Simulation summary

L12 Pt3Al by HSE06 hybrid DFT -> density of states within about 0.4 eV of the Fermi energy 0.492 states/eV per atom
calcium magnesium germanide CaMgGe in No. 129 by r2SCAN+rVV10 (remark: doubtful) -> average electron effective mass 0.45 m₀
Y2IrNi in P4/mmm by DFT-LDA -> density of states within about 0.4 eV of the Fermi energy 0.552 states/eV per atom
gold silver antimonide AuAgSb in No. 216, neutral Sb-on-Au antisite (Sb_Au), pure-element reservoirs, 24-atom supercell by PET-OMAD-S (machine-learned potential) -> energy of formation 0.9 eV